Computed values

Q: What does a learned potential, on a structure that the potential relaxed and DFT didn't give for PdAu$_2$Sn$_2$Sb$_4$ (R$\bar{3}$m)?
A: The MLIP-relaxed volume (no DFT relaxation) is 23.64 A^3/atom, the E$_f$ (MLIP energy and geometry, not DFT-relaxed) is -0.169 eV/atom and the MLP-predicted formation energy with respect to competing phases for a structure relaxed by the MLP only, without DFT is 53 meV per atom.

Task: estimate the a learned potential, on a structure that the potential relaxed and DFT didn't result for Nb$_2$Be$_3$ (Fdd2).
Answer: MLIP-relaxed volume (no DFT relaxation) 12.09 A^3/atom, E$_f$ (MLIP energy and geometry, not DFT-relaxed) -0.179 eV/atom and MLP-predicted formation energy with respect to competing phases for a structure relaxed by the MLP only, without DFT 17 meV per atom

Q: What does a learned potential, on a structure that the potential relaxed and DFT didn't give for Lu5YPd4 (P4/mmm)?
A: The MLIP-relaxed volume (no DFT relaxation) is 21.93 A^3/atom, the E$_f$ (MLIP energy and geometry, not DFT-relaxed) is -0.761 eV/atom and the MLP-predicted formation energy with respect to competing phases for a structure relaxed by the MLP only, without DFT is 27 meV per atom.

Q: What does a learned potential, on a structure that the potential relaxed and DFT didn't give for KCaNbS4 (Pnma)?
A: The MLIP-relaxed volume (no DFT relaxation) is 28.46 A^3/atom, the E$_f$ (MLIP energy and geometry, not DFT-relaxed) is -1.487 eV/atom and the MLP-predicted formation energy with respect to competing phases for a structure relaxed by the MLP only, without DFT is 111 meV per atom.